Computed values

With r2SCAN-D4//ωB97X-D3(BJ), we obtain for the gas-phase DEA channel Sn(OH)₄ + e⁻ → Sn(OH)₃ + OH⁻ (remark: not checked against measurements) a thermodynamic threshold energy at 0 K of 1.95 eV. With PBEsol on rescaled r2SCAN geometries, we obtain for a free-standing 1.19 nm thick (10-10) film of osmium (Os) (P6₃/mmc) (10 atomic layers, both faces Os-terminated and cut 0.79 Å above the next layer) (remark: not checked against measurements) an E − E_bulk per atom at 0 K of 0.564 eV atom⁻¹ and an excess energy per unit nominal surface area at 0 K of 3.84 J/m2. Calculations on H interstitial in an amorphous Ga-Zn mixed oxide (Ga:Zn = 1:1 by moles of metal) (162-atom sample no. 6, Fermi level at the conduction band minimum, against ½H2) with DFT-HSE06 (remark: a learned potential made the glass; the activation energy is too high, to judge by measurements) yield a formation energy of the most stable site plus percolation barrier for migration, charge +1 of 0.92 eV. Calculations on RuO4 adsorbed on a full inhibitor layer of ethanethiol (bound by EtSH → C2H5S* + ½ H2; 6.1 per nm²) on clean (111) facet of Cu (1.48 nm² cell) with transition-state theory on rev-vdW-DF2//r2SCAN+rVV10 (remark: not checked against measurements; each molecule is taken to wait as the bound ion; the adsorbed precursor is ionized, so this holds only at about one per cell; with estimated vibrations) yield an Arrhenius activation energy E_a,des for desorption of the intact molecule, T = 250 °C of 0.74 eV, a log10 of the rate coefficient for molecular desorption in s⁻¹ at 150 °C of 6.5, a log10 of the rate coefficient for molecular desorption in s⁻¹ at 250 °C of 8.3 and a log10 of the rate coefficient for molecular desorption in s⁻¹ at 350 °C of 9.4. Calculations on a complex of a N substitutional and an O interstitial defect in diamond cubic silicon (charge 0, C1 symmetry, local vibrational mode: the 3rd highest of 4) with DFT-r2SCAN yield a harmonic frequency ω of 678 cm^-1, a vibrational wavenumber in the harmonic approximation using a cell with 64 sites and a single k point of 669 cm^-1 and a harmonic LVM frequency (defect nitrogen as ¹⁵N instead of ¹⁴N) of 661 cm^-1. With LAK on r2SCAN geometries, we obtain for a Zn atom (bonded to 4 O; 3.25 Å from the defect) at an O vacancy (charge +2; the missing O was bonded to 1 In, 1 Ga and 1 Zn; nearest metals Ga at 1.9 Å, In at 2.1 Å, Zn at 2.3 Å, Zn at 3.2 Å and Zn at 3.3 Å) in amorphous In-Ga-Zn-O (In:Ga:Zn = 1:1:4) (remark: such values missed their lab check; a learned potential made the glass; includes a lasting rearrangement of the glass) a C_Q(⁶⁷Zn) of 17.0 MHz. Calculations on H_i defect in amorphous In-Ga-Zn oxide, cation ratio In:Ga:Zn = 1:4:1 (174-atom sample no. 4) with HSE06 (relaxed in HSE06) (remark: a learned potential made the glass; the activation energy is too high, to judge by measurements) yield a minimax barrier for long-range diffusion starting at the lowest-energy site, charge state +1 of 1.60 eV. With DFT-HSE06, we obtain for defect complex of an oxygen vacancy and an added hydrogen atom near the a-SiO₂/a-InGaZnO₄ heterointerface (model 2) (2.1 Å into the amorphous InGaZnO4 from interface 2) (remark: one site in one model) a spin-only total magnetic moment of the supercell, charge state +1 of 0.00 μB, a d_min of the H atom (bond to In, q = +1) of 1.973 Å and a net atomic charge on the H atom from IAO population analysis, charge state +1 of -0.33 e. With transition-state theory on rev-vdW-DF2//r2SCAN+rVV10, we obtain for pentanenitrile adsorbed on clean (100)-oriented TiN surface (1.16 nm² cell, gas at 10 Pa) (remark: not checked against measurements) a log10 of the fractional coverage of physisorbed or chemisorbed intact molecules in equilibrium with the gas at 250 °C, not counting reactions of -5.2. Calculations on an O atom (bonded to 1 In, 2 Ga and 1 Zn; to 1 In and 2 Ga without the defect; 3.90 Å from the defect) at an O vacancy (charge +2; the missing O was bonded to 2 In and 1 Zn; nearest metals In at 2.2 Å, Zn at 2.3 Å, In at 2.4 Å, Ga at 3.2 Å and In at 3.5 Å) in amorphous InGaZnO₄ with a low mass density of 4.75 g cm⁻³ with HSE06 on r2SCAN geometries (remark: such values missed their lab check; a learned potential made the glass; includes a lasting rearrangement of the glass) yield a C_Q(¹⁷O) of 4.85 MHz. With r2SCAN+rVV10, we obtain for HNMe2 adsorbed on a free monolayer of WSe2 (coverage 0.66 per nm², intact) a minimum non-bonding separation of adsorbate N from surface Se of 3.27 Å. Calculations on one Ni atom on free-standing monolayer 1H-MoSe2 with O in place of one Se of the upper face (at the transition state for passing through) with r2SCAN+rVV10 (remark: the path crosses beside the opening) yield an out-of-plane position relative to the sheet centre plane of -1.79 Å, a q_Bader(Ni) of 0.06 e, a Hirshfeld spin population of Ni, N↑ − N↓ of 0.00 μB, a total spin moment of the cell of 0 μB, a shortest Ni–Se interatomic distance of 2.16 Å and a shortest Ni–Mo interatomic distance of 2.18 Å. With LAK ΔSCF on r2SCAN geometries, we obtain for a Ga atom (neighbours O at 1.86, 1.88, 1.91, 1.94 and 2.07 Å; nearest metal Ga at 2.80 Å; 2.57 Å from the defect) at interstitial H (charge +1; as a hydroxyl; nearest metals Ga at 2.5 Å, Ga at 2.6 Å, Ga at 2.6 Å, Ga at 3.2 Å and Ga at 3.3 Å) in amorphous-phase Ga₂O₃ (remark: not checked against measurements; a learned potential made the glass; without the cell's charged background, about 0.2 eV higher per unit of positive charge) a Ga 2p core-level shift (CLS) from the mean Ga binding energy in the pristine film of 0.16 eV. Calculations on C on N's site next to interstitial H in Si2N2O (Cmc21) (charge 0, C1 symmetry) with HSE06 at r2SCAN's lattice yield a H–C bond length at the defect of 1.103 Å. Calculations on O interstitial in an amorphous Ga-Zn mixed oxide (Ga:Zn = 1:2 by moles of metal) (at a site where it rests at charge 0 as a peroxide ion, with O bonded to Ga at 1.90 Å, Zn at 2.08 Å, and O bonded to Zn at 1.92 Å, Zn at 1.98 Å, Fermi level at the conduction band minimum, against ½O2) with HISS (remark: a learned potential made the glass; not checked against measurements, and a related check on crystals missed; one site in one model) yield an E_f (q = 0) of 0.25 eV and an E_f (q = -2) of -2.56 eV. With PBE0-D3(BJ) on r2SCAN+rVV10 geometries, we obtain for the reaction Si-C + H2O → Si-OH + H-C of one molecule with one Si-C bond in a-SiC:H (42 at.% H, Si₄₀C₄₄H₆₀) (lowest found in a search over such bonds) (remark: barely checked against measurements; the glass is a bond-switching model; probably about 0.2 eV too low, to judge by coupled cluster on molecules) a saddle-point energy (isolated molecule + pristine glass taken as zero) of 1.00 eV. Calculations on a free-standing 0.96 nm diameter [111] nanowire of IrAl (Pm-3m) (28 atoms per repeat, as Al14Ir14, 300 K, current along the wire) with RPBE on rescaled r2SCAN geometries (remark: not checked against measurements; functionals differ widely on its moments; the k-mesh may miscount a channel) yield a conductance in the ballistic limit of 3.97 G₀, a specific ballistic conductance G_b/A of 0.414 ×10¹⁵ S/m², a ballistic conductance per unit area relative to bulk of 1.27 and a σ/σ_bulk in the constant relaxation time approximation with τ = τ_bulk of 0.532. With DFT-HSE06, we obtain for Sc-doped wurtzite AlN with Sc on 16.7% of cation sites, confined to alternate (0001) planes (stress-free, Al40Sc8N48 cell) (remark: the same calculation in r2SCAN+rVV10 missed its lab check) an electromechanical coupling coefficient k_t² of 11.0 %. Calculations on the reaction Rh(CH2CHCHCH2)Cp(g) + 1/4 CH3CH2OH(g) → Rh(s) + CpH(g) + CH2CHCHCH2(g) + 1/4 CH2CO(g) with rev-vdW-DF2 (remark: this method missed its lab check, putting depositions too far uphill) yield a ΔE_elec of reaction of 0.42 eV, a reaction Gibbs energy at 200 °C with all gaseous species at partial pressures of 1 bar of -0.54 eV, a reaction Gibbs energy at 300 °C with all gaseous species at partial pressures of 1 bar of -0.72 eV and a reaction Gibbs energy at 400 °C with all gaseous species at partial pressures of 1 bar of -0.90 eV. Calculations on Sc:HfO₂ in the non-polar Pbcn phase, with Sc on 12.5% of cation sites and compensating V_O on 3.12% of O sites (stress-free, one quasi-random Hf28Sc4O62 cell) with HSE06 on r2SCAN+rVV10 geometries (remark: not checked against measurements) yield a computed band gap (counting any defect levels) of 5.5 eV. Calculations on gaseous V(SH)3⁻ (quartet, anion of: tris(sulfanyl)vanadium) with ωB97X-D3(BJ) yield a stockholder (Hirshfeld) charge on V of 0.10 e, a q_Hirshfeld per SH ligand of -0.37 e, a Hirshfeld spin population on the V atom of 2.83 and a Hirshfeld spin population on each sulfanyl ligand of 0.06. With HSE06 ΔSCF on r2SCAN geometries, we obtain for an O atom (neighbours Ga at 1.85 Å (which has 5 O), Zn at 1.91 Å (4 O), In at 2.13 Å (7 O)) in amorphous In-Ga-Zn-O (In:Ga:Zn = 1:2:1) (defect-free, quenched sample 2) (remark: not checked against measurements; a learned potential made the glass) an O 1s core-level shift (CLS) from the mean O binding energy in the pristine film of -0.71 eV. With ωB97X-D3(BJ), we obtain for gaseous GaH2(AsH3)⁻ (singlet, anion of: (arsine)dihydridogallium) a centre-to-ligand Ga–H distance of 1.686 Å, a d(Ga–As) of 2.662 Å, a smallest angle between Ga–As and Ga–H bonds at the same Ga atom of 86 °, a widest angle at gallium between Ga–As and Ga–H bonds of 88 ° and a bond angle ∠(H–Ga–H) of 97 °. With DFT-HSE06, we obtain for a complex of O-site F and a F interstitial defect in cubic indium sesquioxide (charge +1, spin 1/2, about C1 symmetry, nucleus: In with 5 O at 2.10 to 2.23 Å and 1 F at 2.16 Å, 2.23 Å from the atom with the most spin) (remark: the isotropic part lacks core polarization) an isotropic part of the ¹¹⁵In hyperfine interaction of -153 MHz and a ¹¹⁵In dipolar hyperfine coupling T (A∥ = A_iso + 2T) of 4.97 MHz. With r2SCAN-D4//rev-vdW-DF2, we obtain for solid Ga(CH2tBu)2(acac) (CH2tBu has SMILES CC(C)(C)[CH2-]) (molecular crystal, space group P-1, 2 formula units per primitive cell, hypothetical packing copied from the In analogue) (remark: the same calculation in rev-vdW-DF2 missed its lab check on differences between like compounds) a ΔE_sub (static, no vibrations) of 99.3 kJ/mol, a heat of sublimation at 298 K (approximated as static energy − 2RT) of 94.3 kJ/mol and a static sublimation energy (D4 dispersion term only) of 68.5 kJ/mol. With DD-r2SCAN, we obtain for a complex of Hf-site Ti and a H interstitial defect in baddeleyite-type hafnium dioxide (in its lowest form at each charge) (remark: the pair may not be bound; the supercell may bias an open shell's anisotropy; not checked against measurements) an algebraically smallest eigenvalue of P_ij, the elastic dipole tensor, in the -2 charge state with E_F at the valence-band edge (positive if the crystal expands) of -4.4 eV, an elastic dipole tensor, middle principal component, q = -2, E_F at VBM, positive if the defect expands the lattice of 1.5 eV and a largest elastic dipole eigenvalue at charge -2, Fermi energy at the valence-band maximum (positive if the lattice expands) of 11.0 eV. With r2SCAN+rVV10, we obtain for wurtzite GaN with Zn on 16.7% of the cation sites and Ti on 16.7% of the cation sites ((0001) film at +2% biaxial strain, one quasi-random Ga32Zn8Ti8N48 cell) a cell volume normalized per cation site of 23.70 Å3, a lattice parameter ratio c/a of 1.560, an average internal cell parameter u, in units of c of 0.3851 and a (σ_xx + σ_yy)/2 with z along the plane normal, tensile positive of 6.9 GPa. With optB88-vdW on rev-vdW-DF2 geometries, we obtain for an ordered monolayer of the carboxylic acid C9H18O2 (R-COOH → RCOO* + H*, R = octyl, H* on a surface anion) on pristine (0001) face of the α polymorph of Al₂O₃ (5.11 molecules per nm², 1 per cell) (remark: this kind of calculation missed its lab check; such changes were mostly too negative) a work function change upon coating (vacuum level shift, no band bending) of -0.44 eV. Calculations on a ferroelectric o-phase (Pca21) Hf₀.₅Zr₀.₅O₂ (001) layer between two grounded W (110) contacts (8 cation planes thick, ordered alloy, bcc W strained to fit the film, abrupt single-domain model, polarization counted from cubic fluorite, with 1/2 O added and 1/2 H added for each outermost cation at its top interface) with PBEsol on r2SCAN+rVV10 geometries (remark: not checked against measurements; such voltages were far off in lab checks, mostly with the wrong sign) yield a V_bi at D = 0 (top electron barrier minus bottom) of -0.05 V. Calculations on an O atom (neighbours Ga at 1.87 Å (which has 5 O), In at 2.09 Å (4 O), In at 2.19 Å (5 O); 1.52 Å from the defect) at an O vacancy (charge +2; the missing O was bonded to 2 In, 1 Ga and 1 Zn; nearest metals In at 2.1 Å, Zn at 2.4 Å, Ga at 2.4 Å, In at 2.7 Å and In at 3.5 Å) in amorphous In-Ga-Zn-O (In:Ga:Zn = 2:1:1) (1 eV broadening, energy scale calibrated to ZnO's measured peak) with r2SCAN with half a core hole (remark: such values missed their lab check; a learned potential made the glass; the structure isn't a minimum in HSE06) yield an O K-edge NEXAFS peak position (5th of 5) of 547.4 eV. Calculations on the TS for the homogeneous vapor-phase exchange of ligands that converts HfCl₄ and SiH₂I₂ into HfCl₃I and SiH₂ClI (singlet path) with ωB97X-D3(BJ) yield a distance between the Hf and Cl atoms of the bond being broken of 2.58 Å, a Mayer bond order of the scissile hafnium–chlorine bond of 0.53, a distance between the Si and I atoms of the bond being broken of 2.74 Å, a Mayer bond order of the scissile silicon–iodine bond of 0.63, a bond-forming Hf···I distance of 2.80 Å and a Mayer's bond order for the nascent hafnium-iodine bond of 0.72. Calculations on bromine loss from adsorbed TiBr₄ (TiBr₄* → TiBr₃* + Br*) on the Si/Ti-terminated C54-TiSi₂(131) slab with bulk axes a < b < c with r2SCAN+rVV10//rev-vdW-DF2 (remark: the same calculation in rev-vdW-DF2 missed its lab check; it probably has a faster way to split) yield an energy barrier for the surface reaction from the adsorbed initial state of 0.33 eV and a transition-state level on the energy profile, with the gas-phase reactant as zero of -3.44 eV.